According to r2SCAN+rVV10 + harmonic transition-state theory on rescaled r2SCAN geometries and vibrations, migration of the P interstitial in WC [P6̄m2, no. 187] (P on the C site with that atom kicked out in the ground state, along the fastest diffusion direction, in the (001) plane) (remark: not checked against measurements; the small cell strains the interstitial, raising its energy; the small cell strains the saddle, raising its energy; the barrier within one plane is at rougher settings; one saddle of the network is mostly a move of host atoms, with an assumed prefactor; one hop wasn't confirmed by a DFT saddle, so a barrier may be higher; most of the impurity would be trapped at vacancies, so a measured diffusivity would be lower) has a log10 diffusivity (m²/s, T = 100 °C) of -37.2, a log10 diffusivity (m²/s, T = 400 °C) of -23.8, a log10 diffusivity (m²/s, T = 800 °C) of -17.6, an apparent activation energy of the diffusion coefficient at 400 °C of 2.23 eV and a log₁₀ of the diffusivity prefactor in m²/s at 400 °C of -7.1.
At the r2SCAN + harmonic transition-state theory level, migration of the S interstitial in Ta₂N [P3̄1m, no. 162] (resting configuration: S substituting for N, displaced N atom pushed off its site, minimum-diffusivity direction [001]) (remark: not checked against measurements; the lowest interstitial has a host atom off its site, which may take a high barrier to reach; in the undisturbed crystal it would dissolve less, bind to vacancies more strongly and perhaps move faster; one saddle of the network is mostly a move of host atoms, with an assumed prefactor; most of the impurity would be trapped at vacancies, so a measured diffusivity would be lower; reaching this path from the most stable site may cost more) shows a log10 diffusivity (m²/s, T = 100 °C) of -48.0, a log10 diffusivity (m²/s, T = 400 °C) of -29.4, a log10 diffusivity (m²/s, T = 800 °C) of -20.8, an apparent activation energy of the diffusion coefficient at 400 °C of 3.08 eV and a log₁₀ of the diffusivity prefactor in m²/s at 400 °C of -6.3.
At the r2SCAN+rVV10 + harmonic transition-state theory on rescaled r2SCAN geometries and vibrations level, migration of the O interstitial in NbC [Fm3̄m, no. 225] (at the energy minimum O displaces one C atom and sits on its lattice site) (remark: not checked against measurements; most of the impurity would be trapped at vacancies, so a measured diffusivity would be lower; reaching this path from the most stable site may cost more) shows a log10 diffusivity (m²/s, T = 100 °C) of -26.3, a log10 diffusivity (m²/s, T = 400 °C) of -18.1, a log10 diffusivity (m²/s, T = 800 °C) of -14.4, an apparent activation energy of the diffusion coefficient at 400 °C of 1.34 eV and a log₁₀ of the diffusivity prefactor in m²/s at 400 °C of -8.1.
According to r2SCAN + harmonic transition-state theory, migration of the Ar interstitial in RhSi [Pnma, no. 62] (parallel to [010], the direction of highest diffusivity, at equilibrium Ar replaces one Si and pushes it off its site) (remark: not checked against measurements; the small cell strains the interstitial, raising its energy; the small cell strains the saddle, raising its energy; one saddle of the network is mostly a move of host atoms, with an assumed prefactor; a lower path may have been missed; most of the impurity would be trapped at vacancies, so a measured diffusivity would be lower) has a log10 diffusivity (m²/s, T = 100 °C) of -27.0, a log10 diffusivity (m²/s, T = 400 °C) of -18.0, a log10 diffusivity (m²/s, T = 800 °C) of -13.9, an apparent activation energy of the diffusion coefficient at 400 °C of 1.48 eV and a log₁₀ of the diffusivity prefactor in m²/s at 400 °C of -6.9.